At the r2SCAN level, manganese at the silicon position in 3C-SiC (N↑ − N↓ equivalent to 3 μB at q = 0 and 4 μB at q = -1) shows a configuration coordinate displacement ΔQ for the 0/-1 transition of 0.75 amu^½ Å and a maximum displacement of any atom between the q = 0 and q = -1 geometries of 0.06 Å.
At the optB88-vdW//rev-vdW-DF2 level, MoO₂Cl₂ adsorbed on Mo(321) with a precoverage of 12.6 NH nm⁻² (surface cell area 1.11 nm²) (remark: the same calculation in rev-vdW-DF2 missed its lab check on clean surfaces; a bond is so stretched that an adsorbate may be little more than its pieces; it may split as it lands) shows an E_ads (negative if bound) of -3.51 eV.
According to r2SCAN ΔSCF on HSE06+D3(BJ) geometries, an O atom (bonded to 2 Si at 1.62 Å with an angle of 129°; 5.3 Å from the defect's centre; 6.3 Å into the amorphous SiO2 from the interface) at an O vacancy (charge 0; 2.7 Å into the amorphous SiO2 from the interface) in a stack of amorphous SiO2 on monolayer MoS2 (remark: atoms' shifts narrowly missed their lab check; one small model of the interface) has a XPS binding-energy shift of O 1s from the same atom's defect-free value of 0.01 eV.
At the r2SCAN level, tantalum diffusion by exchange with a vacancy in V₂AlC [P6₃/mmc, no. 194] (occupying the Al lattice site, associated with a missing Al atom) (remark: not checked against measurements; activation energies built on it missed their lab check) shows a migration barrier within the (001) plane of 1.36 eV and a highest saddle-point energy for solute jumps, relative to the most stable solute–vacancy pair of 1.36 eV.
According to RPBE on r2SCAN geometries, Pd_Mo in a-MoN (site-averaged) (remark: not checked against measurements; a learned potential made the glass; only 1 site gave a value; sites were chosen for an easy hop of the host's atom) has a vacancy binding energy, Eb, with a neighbouring Mo vacancy (positive if attractive) of 0.56 eV and a Q − Q_self for the vacancy hop, with Mo as the self-diffusing atom (barrier difference less binding) of -1.25 eV.
According to DD-PBE0 on HSE06 geometries, a silicon–carbon defect pair (Si_{Hf}–C_{O}) in ordered Hf₀.₅Zr₀.₅O₂ [Pc, no. 7] (polar orthorhombic phase, Hf and Zr in alternate (001) planes, charge -1, spin 1/2, on the O site with 2 Hf and 2 Zr at a mean 2.19 Å, about C1 symmetry, nucleus: O with 2 Zr at 2.12 to 2.26 Å and 2 Hf at 2.15 to 2.29 Å, 2.79 Å from the atom with the most spin) (remark: this charge is never the stable one) has a ¹⁷O Fermi contact term of -8.95 MHz, a ¹⁷O anisotropic hfi parameter (A∥ − a)/2 of -3.93 MHz, a quadrupolar coupling constant χ of oxygen-17 of -1.04 MHz and a Voronoi spin population of the atom of 0.029 electrons.
According to HISS, interstitial hydrogen near the GeO₂/Ge(001) heterointerface (depth of 5.0 Å in amorphous GeO₂ from interface 1, 1 O neighbor(s) in charge state +1, 1 O neighbor(s) in charge state -1) (remark: one site in one model; shallow levels aren't counted; includes a wider rearrangement of the stack; the H stays a proton, with its electrons on the stack's own atoms; its depth differs with its charge) has a stable defect charge at EF − EV = 0, with EV that of Ge of 1 e and a q at EF = E_CBM of Ge of -1 e.
At the HSE06 level, a vacancy–gallium defect pair (V_{O}–Ga_{Ti}) in rutile TiO₂ [P4₂/mnm, no. 136] (charge 0, spin 1/2, about C1 symmetry, nucleus: Ti with 6 O at 1.84 to 2.06 Å, 2.82 Å from the atom with the most spin) (remark: hardly checked against measurements for such a metal; the defect's images may have set the spin's place; much of the isotropic part may be the PAW potential's error; the orbital term is left out, and may be large) shows an A_iso(⁴⁷Ti) of 2.87 MHz.
At the optB86b-vdW level, a 2-QL Al₂Te₃ film (α-In₂Se₃ prototype) with AbBcA–BaCcB stacking and an octahedral–octahedral interface (bottom-up stacking notation, uppercase anions) (remark: not checked against measurements) shows an Ev vs. top-surface vacuum level of -4.329 eV and an E_CBM w.r.t. the vacuum above the top surface of -3.570 eV.
At the B2GP-PLYP-D3(BJ)//ωB97X-D3(BJ) level, the gas-phase dissociative electron attachment e⁻ + Zr(vinyl)(NMe2)3 → Zr(vinyl)(NMe2)2 + NMe2⁻ (remark: not checked against measurements) shows a thermodynamic threshold energy at 0 K of 3.44 eV.
At the ωB97M-V/SMD//B3LYP-D4 level, HF-mediated In–N bond scission in the InN model cluster InCl₂(H₂O)-NHIn(OH)₂(H₂O) in water (3 additional explicit waters, etchant concentration 1 mol/L, via initial coordination of the entering group to the metal) (remark: this method missed its lab check; the metal has fewer neighbors than in many solids, so may react far more easily than its film; the metal may hold too few waters; ωB97M-V's barriers on metals are below measured ones; forms with a further bridge, which can be much lower, were left out) shows a gas-phase electronic contribution to ΔG‡ at 25 °C of 82.8 kJ mol⁻¹, a ΔΔG‡_solv (continuum model, 25 °C) of -8.4 kJ mol⁻¹, a zero-point component ΔE_ZPE of the Gibbs activation energy at 25 °C of -11.6 kJ mol⁻¹, a ΔH‡_thermal (25 °C, excl. ZPE) of 3.7 kJ mol⁻¹ and an entropy term (-TΔS) of the free energy barrier at 25 °C of -9.6 kJ mol⁻¹.
At the HSE06-D3(BJ)//r2SCAN+rVV10 level, the etch step (*Ge)GeF3 + *Ge-F → *Ge + *Ge + GeF4(g) (GeF4 leaving, with a neighbour's F; once the site has reacted with 2 F2) on slab of Ge(110) whose top-layer atoms are each capped with one F (1.36 nm² surface cell) (remark: r2SCAN+rVV10 missed its lab check on desorption; may include the relief of strain in an etched pit; other bonds change too) shows a ΔE_rxn (to separated products) of 0.64 eV.
At the HSE06 on r2SCAN geometries level, Ge:V (Fd-3m, [V] = 6.8×10²⁰ cm⁻³, 1.56% of Ge sites) (periodically doped with neutral impurities, r2SCAN cell parameters from before doping, excluding SOC, CB edge read at the L point) (remark: not checked against measurements) shows an EV − EF (undoped host with the same number of holes in jellium) of 0.326 eV.
At the optB88-vdW//rev-vdW-DF2 level, the step HCl* → Cl* + H* on the Si-terminated PtSi(011) surface, axes b < a < c, with a Pt precoverage of 7.6 nm⁻² (surface cell area 1.58 nm²) (remark: the same calculation in rev-vdW-DF2 missed its lab check on clean surfaces' barriers; the layer has a lower arrangement that the search missed; the saddle has no imaginary mode on a rigid slab) shows a transition-state level on the energy profile, with the gas-phase reactant as zero of -0.39 eV.
According to rev-vdW-DF2, AlCl₃ adsorbed on F-precovered (8.6 nm⁻²) Al-terminated Al₃Ta(110) (surface cell area 1.4 nm²) (remark: the surface itself rearranges) has a shortest Cl–Al bond length between adsorbate and surface of 2.52 Å and a d_max(Al-Cl) within the adsorbate of 2.23 Å.
According to r2SCAN, a vacancy of Al next to interstitial H in rhombohedral LaAlO3 [R-3c] (charge -2, C1 symmetry, local vibrational mode: the only one, mainly a stretch of O-H) (remark: the structure changed as it relaxed) has a 1D anharmonic fundamental frequency along this mode of 3284 1/cm, a ν_anh(0→2) of 6358 1/cm, an anharmonic fundamental wavenumber with deuterium substituted for hydrogen of 2433 1/cm, an anharmonic isotopic frequency ratio ν_H/νD of 1.350 and a relative anharmonic shift from the harmonic wavenumber of -5.8 %.
According to r2SCAN, an O atom (bonded to 3 In; 3.56 Å from the defect) at an O vacancy (charge +2; the missing O was bonded to 1 In, 1 Ga and 2 Zn; nearest metals Ga at 2.5 Å, In at 2.6 Å, Zn at 2.6 Å, Zn at 3.4 Å and Ga at 3.5 Å) in In-Ga-Zn oxide (amorphous, 1:2:1 metal atomic ratio) (remark: such values missed their lab check; a learned potential made the glass) has a ¹⁷O QCC (C_Q) of 3.72 MHz and an asymmetry ηQ of the quadrupole coupling tensor of 0.58.
According to r2SCAN, an O atom (bonded to 1 In, 1 Ga and 1 Zn; 3.52 Å from the defect) at interstitial H (charge +1; as a hydroxyl; nearest metals Ga at 2.4 Å, In at 2.7 Å, Ga at 3.0 Å, Zn at 3.1 Å and Ga at 3.4 Å) in In-Ga-Zn oxide (amorphous, 1:4:1 metal atomic ratio) (remark: not checked against measurements; a learned potential made the glass; without the cell's charged background, about 0.2 eV higher per unit of positive charge; with the core hole its sign may differ) has an initial-state oxygen 1s core-electron binding energy minus its mean value in the film without defects of -0.07 eV and an initial-state O 1s core-level binding energy shift relative to the same atom in the defect-free structure of 0.47 eV.
According to HSE06, an yttrium–chlorine defect pair (Y_{Al}–Cl_{O}) in alpha-Al₂O₃ (charge 0, spin 1/2, about C1 symmetry, nucleus: O with 3 Al at 1.80 to 1.91 Å and 1 Y at 2.16 Å, 2.16 Å from the atom with the most spin) (remark: this charge is never the stable one) has a principal component of A(¹⁷O) with the smallest absolute value of 3.24 MHz, a ¹⁷O A-tensor eigenvalue of intermediate magnitude of 3.78 MHz, a principal component of A(¹⁷O) with the largest absolute value of -9.82 MHz and a core-polarisation term of the isotropic ¹⁷O HFCC of 2.49 MHz.
According to PBEsol, the band of the wag of H bonded to Ge and Si (mixed with the torsion of GeH2 bonded to Ge; one mode per cell) at the reacting site after the step Ge2H6(g) → Ge2H5* + H* (at neighbouring atoms of two dimers in one row (bare Si and bare Ge)) on clean Si(001)-(2×1) surface (cell area 2.4 nm²) (remark: the product may have lower forms) has a ν̃_harm of 718 1/cm.
At the r2SCAN level, a solute Ni atom at the coincidence boundary between the (0001) faces of Ru and Ti (area per solute 1.01 nm², surface cell ratio 16:13, relative rotation 13.9°, residual Ti strain 2.2% / 2.2%) (remark: this method missed its lab check; an idealized interface, with no sites tried inside the Ti; the conductor would break within itself first) shows a ΔW_sep per solute atom (Rice-Wang), solute on the Ti fracture surface, negative for embrittlement of 0.39 eV and a ΔW_sep per unit area, solute staying with the Ti slab on separation of 0.06 J m⁻².
At the optB88-vdW//rev-vdW-DF2 level, the reaction Ti(N(CH3)2)3(Cp)* → Ti(N(CH3)2)2(Cp)* + N(CH3)2* on Si/Ti-terminated C54-TiSi2(131) (axes a < b < c) (remark: the same calculation in rev-vdW-DF2 missed its lab check; an adsorbate's ring lies on the surface, and has nearly left its metal) shows an activation barrier relative to the adsorbed reactant of 0.95 eV.
According to HSE06, B substituting for Si close to the interface of SiO₂ with the polar 4H-SiC surfaces (1.5 Å into the amorphous SiO2 from interface 2, the C face, (000-1), of 4H-SiC against SiO2, at a site bonded to 1 C + 3 O, Fermi level at the VBM of 4H-SiC, against α-rhombohedral B and Si) (remark: one site in one model; not checked against measurements) has a formation energy of the +1 charge state of 2.02 eV, a formation energy of the 0 charge state of 2.29 eV and a formation energy of the -1 charge state of 3.41 eV.
According to r2SCAN+rVV10, a shorted metal-ferroelectric-metal structure of Pca2_1 Hf₀.₅Zr₀.₅O₂(001) with Mo(110) as top and bottom electrodes (8 cation planes thick, ordered alloy, bcc Mo strained to fit the film, abrupt single-domain model, polarization counted from cubic fluorite, with V in place of all the outermost cations and 1/2 O added for each outermost cation at its top interface, polarized away from the top interface, planes counted from the interface that the polarization points away from) (remark: not checked against measurements) has a cation–anion polar displacement along the film normal in cation plane 1 of 0.16 Å, a cation–anion polar displacement along the film normal in cation plane 2 of 0.24 Å, a cation–anion polar displacement along the film normal in cation plane 3 of 0.25 Å, a cation–anion polar displacement along the film normal in cation plane 4 of 0.26 Å, a cation–anion polar displacement along the film normal in cation plane 5 of 0.26 Å and a cation–anion polar displacement along the film normal in cation plane 6 of 0.27 Å.
At the rev-vdW-DF2//r2SCAN+rVV10 level, the ligand transfer F* + SnCl2 → Cl* + SnFCl, which hands Cl to a top Hf atom (originally bonded to 5 F and 3 O) on F-covered monoclinic HfO₂(-111), 18.3 F atoms/nm² (1.31 nm² surface cell) (remark: not checked against measurements; the product has a lower form; the starting site has a lower form; the surface is metastable, as it has a lower form) shows a reaction energy from the separated reactants to the separated products of 2.24 eV.
At the r2SCAN with semicore states level, an O atom (bonded to 2 In and 2 Zn at 1.93 to 2.16 Å) in In-Ga-Zn oxide (amorphous, 3:1:1 metal atomic ratio) (quenched sample no. 8, free of defects) (remark: such values missed their lab check; a learned potential made the glass) shows a ¹⁷O QCC (C_Q) of 2.27 MHz.
According to r2SCAN+rVV10, the band of the antisymmetric Al-N stretch of NH bonded to three Al (one mode per cell) at the reacting site after the step N-H* + HfCl4 → N-HfCl3* + HCl on AlN(10-10) with NH₂ and H coadsorbed one per site on all first-layer Al and N atoms respectively (cell area 0.9 nm²) (remark: noisy force constants; the product may have lower forms; less sure, as it couples to atoms that were held) has a contribution of the assigned motion to the band of 75 %.
According to r2SCAN, H at an interstitial site in a-SnO₂ (sample #6, 156 atoms) (remark: a learned potential made the glass; not checked against measurements; the RPA puts such levels lower in energy) has a level depth EC − ε(+1/-1) with each charge at its own most stable site (charge -1 limited to the hydride form) of -1.35 eV and a defect level +1/-1 below EC (positive = below the CBM), with each charge state at its minimum-energy site of -0.70 eV.
According to LAK on r2SCAN geometries, an O atom (bonded to 1 In and 3 Zn; 3.20 Å from the defect) at an O vacancy holding one H (charge +1; as H on metal; the missing O was bonded to 1 In and 2 Zn; nearest metals Zn at 1.8 Å, In at 2.1 Å, Zn at 2.4 Å, Zn at 3.4 Å and Zn at 3.5 Å) in In-Zn-O in the amorphous phase (In:Zn at. ratio 1:1) (remark: such values missed their lab check; a learned potential made the glass; the structure isn't a minimum in HSE06) has a ¹⁷O QCC (C_Q) of 2.39 MHz.
At the PBE0-D3(BJ)//ωB97X-D3(BJ) level, the gas-phase dissociative ionization e⁻ + Ti(NMe2)(OH)2 → Ti(OH)2 + NMe2⁺ (rearranged) + 2 e⁻ (remark: not checked against measurements) shows a thermodynamic threshold energy at 0 K of 9.32 eV.
According to HSE06 ΔSCF on r2SCAN geometries, an O atom (neighbours Ga at 1.80 Å (which has 4 O), Ga at 1.83 Å (4 O), Zn at 2.22 Å (5 O); 3.14 Å from the defect) at an O vacancy holding one H (charge +1; as H on metal; the missing O was bonded to 3 Ga; nearest metals Ga at 1.8 Å, Ga at 1.9 Å, Ga at 2.8 Å, Ga at 3.5 Å and Ga at 3.7 Å) in amorphous Ga-Zn oxide (Ga:Zn = 2:1) (remark: not checked against measurements; a learned potential made the glass; includes a lasting rearrangement of the glass; without the cell's charged background, about 0.2 eV higher per unit of positive charge) has a XPS chemical shift ΔEb of the O 1s level relative to its mean in the defect-free film of -0.24 eV.
At the r2SCAN level, Mg_Ga substitutional defect at a 90° Shockley partial with Sb core in GaSb [F-43m, no. 216] (Burgers vector 1/6⟨112⟩, line along ⟨110⟩, glide plane (111), core structure: glide set, with the double-period reconstruction, one defect per 17.3 Å of line) (remark: this method missed its lab check in Si; includes the potential of a charged line, which depends on the cell) shows a defect–dislocation binding energy at EF = EV + 0.07 eV, positive for attraction of 0.62 eV and a defect–dislocation binding energy at EF = EV + 0.35 eV, positive for attraction of 0.62 eV.